{"formula": "barium yttrium telluride (BaYTe2)", "sg": "R3m", "xc": "r²SCAN+rVV10", "density of states at the Fermi level with spin-orbit coupling [per eV per atom]": 0.67}
{"formula": "Rh2PdSn2 intermetallic", "sg": "P4/mbm", "xc": "r²SCAN", "lightness (L*)": 72, "a* value": -2, "b* value": 5, "C*ab": 6}
{"formula": "Mg3NbCo8 intermetallic", "sg": "P3m1", "xc": "r²SCAN", "calculated band-gap energy [eV]": 0.00}
{"formula": "Ba2TlO3Br", "sg": "P4/nmm", "xc": "r²SCAN", "ab-plane effective electron mass [m_e]": 0.26, "effective mass of electrons along the crystallographic c axis [m_e]": 0.54}
{"formula": "litidionite (CuNaKSi4O10)", "xc": "r²SCAN+U", "opposite-spin valence band edge below the VBM [eV]": 0.32, "spin splitting between the conduction band edges [eV]": 1.69}
{"formula": "FeCo2Al4 intermetallic", "sg": "I4/mmm", "xc": "r²SCAN", "K0 [GPa]": 133}
{"formula": "SrIr2CuGa4 intermetallic", "sg": "R-3m", "xc": "r²SCAN", "unscreened Drude plasma frequency ħω_p [eV]": 4.88, "lowest principal unscreened plasma frequency [eV]": 2.19, "lowest volume plasmon energy Ep [eV]": 14.51, "−ε1/ε2 at 633 nm": 0.45, "αs (opaque sample) [%]": 38, "T_vis of a 10 nm film [%]": 34}
{"formula": "MoCrGaC", "sg": "P63mc", "xc": "r²SCAN", "number of electrons in occupied 4d states per Mo atom": 5.1, "centre of gravity of the occupied Mo 4d states with respect to the Fermi energy [eV]": -3.26, "number of electrons in occupied 3d states per Cr atom": 5.0, "centre of gravity of the occupied Cr 3d states with respect to the Fermi energy [eV]": -2.43, "number of electrons in occupied 4s states per Ga atom": 1.1, "centre of gravity of the occupied Ga 4s states with respect to the Fermi energy [eV]": -6.47}
{"formula": "cesium cobalt indium fluoride (CsCoInF6)", "sg": "Imma", "xc": "r²SCAN+U", "maximum spin moment within an atomic sphere [Bohr magnetons]": 2.62, "mean spin-splitting energy over the uppermost 1 eV of the occupied bands [eV]": 0.003, "avg. spin splitting (CBM to CBM + 1 eV) [eV]": 0.019, "energy change from the most favourable altermagnetic order to the most favourable competing order [meV per magnetic atom]": 0.2}
{"formula": "Sb2Se", "sg": "Cmm2", "xc": "r²SCAN+rVV10", "C_abs/V of a small sphere in water (400–700 nm) [μm²/μm³]": 11, "C_abs/V of a small sphere in water (700–1350 nm) [μm²/μm³]": 4.7}
{"formula": "Ca2InAl intermetallic", "sg": "Amm2", "xc": "r²SCAN", "cell volume per atom [Å3/atom]": 28.7}
{"formula": "lithium iridium silicide (Li2IrSi3)", "sg": "P6_3/mmc", "xc": "r²SCAN", "avg. Bader charge (Li) [e]": 0.88, "avg. Bader charge (Ir) [e]": -1.89, "avg. Bader charge (Si) [e]": 0.05}
{"formula": "Y2Ni2Pd", "sg": "Immm", "xc": "r²SCAN", "remark": "metallic, and in good metals electrons carry most of the heat", "B/G": 4.49, "longitudinal wave speed cL [km/s]": 4.32, "transverse speed of sound [km/s]": 1.79, "mean sound speed [km/s]": 2.02, "θ_Debye [K]": 228, "glass limit of κ_lat [W m-1 K-1]": 0.63}
{"formula": "CaNp(PO4)2", "sg": "C2", "xc": "r²SCAN", "net spin moment [μ_B/atom]": 0.25}
{"formula": "palladium gallium telluride (Pd9Ga2Te)", "sg": "P4/mmm", "xc": "r²SCAN", "plasma energy ħω_p [eV]": 2.55, "root-mean-square Fermi velocity [×10⁵ m/s]": 2.41, "ρ0λ product [×10⁻¹⁶ Ω m²]": 21.0, "min. plasma freq. [eV]": 2.42, "ħω_p (max) [eV]": 2.61, "best-axis ρλ [×10⁻¹⁶ Ω m²]": 20.1}
{"formula": "CaPd4Al6", "sg": "P-6m2", "xc": "r²SCAN", "C11 [GPa]": 173, "C12 [GPa]": 96.7, "C13 [GPa]": 86.5, "C33 [GPa]": 185, "C44 [GPa]": 48.0}
{"formula": "lithium silver ruthenium bromide (LiAgRuBr6)", "sg": "P-31c", "xc": "r²SCAN+rVV10", "plasma energy ħω_p [eV]": 0.44, "root-mean-square Fermi velocity [×10⁵ m/s]": 0.79, "ρ0λ product [×10⁻¹⁶ Ω m²]": 221, "min. plasma freq. [eV]": 0.37, "ħω_p (max) [eV]": 0.47, "best-axis ρλ [×10⁻¹⁶ Ω m²]": 204}
{"formula": "CoPt intermetallic", "sg": "C2/m", "xc": "r²SCAN", "principal EFG component Vzz at the Co site [×10²¹ V/m²]": 1.65, "EFG asymmetry parameter η at the Co site": 0.92, "size of the Co NMR quadrupolar coupling CQ [MHz]": 16.7, "highest zero-field quadrupole resonance frequency of the Co nuclei [MHz]": 3.26}
{"formula": "Ti3Pt2Ga intermetallic", "sg": "P4/mmm", "xc": "r²SCAN", "number of electrons in occupied 4p states per Ga atom": 2.5, "centre of gravity of the occupied Ga 4p states with respect to the Fermi energy [eV]": -3.32}
{"formula": "V4MnFe3", "sg": "P4/mmm", "xc": "r²SCAN", "imaginary part of the dielectric constant due to interband transitions at 0.5 eV": 119, "imaginary part of the dielectric constant due to interband transitions at 0.75 eV": 41, "imaginary part of the dielectric constant due to interband transitions at 1 eV": 22, "imaginary part of the dielectric constant due to interband transitions at 1.25 eV": 21, "imaginary part of the dielectric constant due to interband transitions at 1.5 eV": 21, "imaginary part of the dielectric constant due to interband transitions at 2 eV": 17}
{"formula": "YAl2Si2", "sg": "P-3m1", "xc": "r²SCAN", "shear modulus of elasticity [GPa]": 46.4, "Young's modulus E [GPa]": 117, "Poisson's ratio (μ)": 0.26, "crystal density [g cm⁻³]": 3.30, "bulk modulus B [GPa]": 83.2, "AU": 0.57}
{"formula": "La3Ru intermetallic", "sg": "Pnma", "xc": "r²SCAN", "partial DOS of La 5d states at EF per eV and La atom": 0.95, "partial DOS of La 4f states at EF per eV and La atom": 0.089, "partial DOS of Ru 4d states at EF per eV and Ru atom": 0.42}
{"formula": "Mn3Zn5", "sg": "Cmmm", "xc": "r²SCAN", "worst-axis resistivity scaling figure of merit ρ0 × λ [×10⁻¹⁶ Ω m²]": 22.7, "spin polarization of the current [%]": 21}
{"formula": "thallium lead uranium bromide (TlPbUBr6)", "sg": "P-31c", "xc": "r²SCAN+U", "average Bader volume per Tl atom [Å³]": 34.9, "average Bader volume per Pb atom [Å³]": 25.7, "average Bader volume per U atom [Å³]": 23.0, "average Bader volume per Br atom [Å³]": 43.7}